r2SCAN+rVV10 gives the band of the antisymmetric deformation of CH3 bonded to O (4 modes per cell) at the reacting site after the step O-H* + SiPh(OMe)3 → O-SiPh(OMe)2* + MeOH on α-cristobalite SiO2(101) with 4.9 single silanols per nm² (1.6 nm² cell) (remark: such values missed their lab check in r2SCAN+rVV10; the product may have lower forms) a harmonic wavenumber of the lowest mode in the band of 1480 cm^-1 and a ν̃_harm of the band's highest-wavenumber component of 1490 cm^-1.
r2SCAN+rVV10 gives the band of the bend of SiH bonded to three Si (2 modes per cell) at the reacting site before the step Si-H* + HfCl4 → Si-HfCl3* + HCl on Si(110), with one H on each top Si atom (1.3 nm² cell) a harmonic wavenumber of the lowest mode in the band of 621 cm^-1 and a ν̃_harm of the band's highest-wavenumber component of 634 cm^-1.